First-principles data

formula, symmetry, case, theory, remark, result
InAl3B4As8, Cm, -, DFT-HSE06, -, "near-Fermi-level density of states (DOS, window half-width ≈ 0.4 eV) 0.038 states/eV per atom"
tetragonal PtAuAgZn, P4mm, "(110) slab, 8.1 Å slab", OFR2, doubtful: it includes the strain energy of another functional's geometry, surface energy 1.37 J/m^2